Task: estimate the DD-RSH-CAM result for C(O) in B4 ZnO (remark: a further charge may be stable).
Answer: highest stable charge 4 e and lowest stable charge -1 e

Q: What does PBE0-D3(BJ)//ωB97X-D3(BJ) give for the InO + F⁻ channel of DEA to gaseous InOF (remark: not checked against measurements)?
A: The thermochemical threshold energy at 0 K is 0.60 eV.

Q: What does RPBE on rescaled r2SCAN geometries give for a free-standing 0.75 nm diameter [2-1-10] nanowire of tantalum nitride TaN (P6̄m2) (wire stoichiometry Ta₆N₆, 12 atoms in the 1D unit cell, temperature 300 K, axial current flow) (remark: not checked against measurements; functionals differ widely on its moments)?
A: The ballistic conductance (Fermi level shifted by -0.2 eV) is 3.77 G₀, the ballistic conductance (Fermi level shifted by -0.1 eV) is 3.80 G₀, the ballistic conductance (Fermi level shifted by +0.1 eV) is 3.93 G₀ and the ballistic conductance (Fermi level shifted by +0.2 eV) is 4.02 G₀.

Task: estimate the RPBE result for Oᵢ in hafnium silicide HfSi (Pnma) (remark: not checked against measurements).
Answer: formation energy relative to that of O's most stable site (extreme Hf-rich limit, where a native defect costs no energy) 2.38 eV, formation energy relative to that of O's most stable site (extreme Si-rich limit, where a native defect costs no energy) 0.26 eV and formation energy relative to that of O's most stable site (chemical potentials midway between their two extremes) 0.69 eV

Task: estimate the rev-vdW-DF2 result for the S adatom adsorbed above the outer Se atomic plane of free-standing monolayer Janus 2H-WSSe (remark: the same atoms are lower as another defect; not checked against measurements).
Answer: binding energy of the free neutral atom to the sheet (positive if bound) 1.71 eV

Task: estimate the PBEsol result for anatase-phase TiO₂ with 2 Ti replaced by Sb and 2 O replaced by N in a cell of 8 formula units (lowest arrangement found, stress-free, space group Pm, the ideal anatase cell's axes a ≤ b, single domain at 0 K and fixed strain) (remark: the same calculation in r2SCAN+rVV10 missed its lab check; a very soft mode makes the permittivity uncertain along one axis; functionals disagree over twofold along one direction; functionals disagree on whether it's polar; the cell is polar, so this may be a frozen ferroelectric's response).
Answer: lowest principal static permittivity 21.0, middle principal static permittivity 51.0 and highest principal static permittivity 460

Q: What does transition-state theory on HSE06-D3(BJ)//r2SCAN+rVV10 give for the reaction W(CO)6 → W(CO)5* + CO on a-SiO₂ (4.1 OH/nm²) (supercell area 1.45 nm², p_gas = 10 Pa) (remark: r2SCAN+rVV10 missed its lab check on sticking probabilities; one patch of a glass that a learned potential made; the slab has a lower form)?
A: The Arrhenius activation energy of the reaction from the adsorbed state (250 °C) is 1.34 eV, the log10 of the rate constant of the reaction from the adsorbed state in s⁻¹ (250 °C) is 0.3, the log10 of the reverse rate constant in s⁻¹ (250 °C) is 8.9 and the log10 of the reaction probability per collision (250 °C) is -9.6.

Task: estimate the r2SCAN+rVV10//rev-vdW-DF2 result for PH₂ adsorbed on the Ru(0001) surface (remark: the same calculation in rev-vdW-DF2 missed its lab check).
Answer: formation energy (against PH3(g) and H2(g)) -2.48 eV